Computed values

ordered GdInSe₂.₅S₀.₅ (Cm)
functional: rVV10
mean bond length between the Gd site and its 6 nearest neighbours: 2.902 Å